According to HSE06, MgCu2GeSe4 (I-42m, #121) (+1.5% uniaxial deformation along [001]) has a theoretical band gap of 1.27 eV.
At the HSE06 level, Be2CuGaSe4 (I-42m, #121) shows a lattice constant a of 5.373 Å, a lattice constant c of 10.80 Å, a density of 4.977 g/cm³ and a mean distance to the nearest neighbour of 2.297 Å.